hybrid DFT (HSE06) predicts that O_i near the SiO2/4H-SiC(11-20) interface (depth 7.4 Å in 4H-SiC (interface 2), coordination 1C+2Si for q = +2, 4Si for q = -2) (remark: one site in one model; this method missed its lab check) has an isotropic C-13 hyperfine coupling of the atom with the most spin at charge state +1 of 79.5 MHz.